Simulation summary

Q: What does r²SCAN+rVV10 give for a neutral Sn-on-S antisite (next to 5 Pb) in Pb3SnS4 [Amm2] (24-atom cell)?
A: The average outward displacement of the defect's nearest neighbors is 0.085 Å and the largest displacement of a host atom is 0.166 Å.

Q: What does r²SCAN+D3(BJ) give for a neutral B vacancy in NbBSe [R-3m] (24-atom cell)?
A: The average outward displacement of the defect's nearest neighbors is 0.035 Å and the largest displacement of a host atom is 0.071 Å.

Q: What does GGA-PBEsol give for a neutral O vacancy (next to 4 Nd) in Nd2Sn2O7 [#227] (44-atom cell)?
A: The average outward displacement of the defect's nearest neighbors is 0.033 Å and the largest displacement of a host atom is 0.052 Å.

Q: What does GGA-PBEsol give for a neutral Cd-on-Eu antisite in EuCd2Sb2 [P-3m1] (30-atom cell)?
A: The average outward displacement of the defect's nearest neighbors is -0.129 Å and the largest displacement of a host atom is 0.129 Å.

Task: estimate the r²SCAN result for a neutral Bi vacancy (site 1 of 3) in La2RhBi4 [#115] (28-atom cell).
Answer: average outward displacement of the defect's nearest neighbors 0.000 Å and largest displacement of a host atom 0.195 Å

Q: What does r²SCAN give for a neutral Ru vacancy in ZrRuAl [#63] (36-atom cell)?
A: The average outward displacement of the defect's nearest neighbors is 0.031 Å and the largest displacement of a host atom is 0.104 Å.

Q: What does r²SCAN give for a neutral Ta vacancy (next to 4 Ta and 4 Ti) in TiTa3 [P4/mmm] (32-atom cell)?
A: The average outward displacement of the defect's nearest neighbors is -0.171 Å and the largest displacement of a host atom is 0.259 Å.

Q: What does r²SCAN give for neutral Sb on the P site in GaB4P4Sb [#82] (30-atom cell)?
A: The average outward displacement of the defect's nearest neighbors is 0.210 Å and the largest displacement of a host atom is 0.212 Å.

Q: What does r²SCAN give for a neutral Y vacancy in YMnGe [#62] (24-atom cell)?
A: The average outward displacement of the defect's nearest neighbors is -0.014 Å and the largest displacement of a host atom is 0.066 Å.

Task: estimate the r²SCAN result for a neutral Ca vacancy (4-fold site) in Sr2Ca3Zn2 [#2] (35-atom cell).
Answer: average outward displacement of the defect's nearest neighbors 0.059 Å and largest displacement of a host atom 0.317 Å

Q: What does r²SCAN give for neutral Al on the Zn site in Zn3Al2S5Se [#146] (33-atom cell)?
A: The average outward displacement of the defect's nearest neighbors is -0.053 Å and the largest displacement of a host atom is 0.074 Å.

Task: estimate the r²SCAN result for neutral Sc on the Mg site in Mg2Sc3Ni3 [#193] (32-atom cell).
Answer: average outward displacement of the defect's nearest neighbors -0.030 Å and largest displacement of a host atom 0.063 Å

Q: What does r²SCAN give for a neutral As vacancy (next to 6 Nb) in TaNb7As2P6 [#8] (32-atom cell)?
A: The average outward displacement of the defect's nearest neighbors is -0.010 Å and the largest displacement of a host atom is 0.056 Å.

Task: estimate the r²SCAN result for neutral Zn on the Y site in Y2AuZn7 [#115] (30-atom cell).
Answer: average outward displacement of the defect's nearest neighbors 0.021 Å and largest displacement of a host atom 0.126 Å

Q: What does r²SCAN give for a neutral Ga vacancy (site 3 of 3) in In2Ga3P3As2 [#160] (40-atom cell)?
A: The average outward displacement of the defect's nearest neighbors is -0.089 Å and the largest displacement of a host atom is 0.410 Å.

Q: What does r²SCAN give for neutral Al on the P site (next to 4 Al) in GaAl5P2As4 [#156] (48-atom cell)?
A: The average outward displacement of the defect's nearest neighbors is 0.163 Å and the largest displacement of a host atom is 0.198 Å.